First-principles data

post-perovskite magnesium metagermanate (Cmcm), +0.75% uniaxial strain parallel to [010]; PET-OMat-S (machine-learned potential); E_strained − E_unstrained 0.474 meV/atom; uniaxial stress (tension positive) 2.162 GPa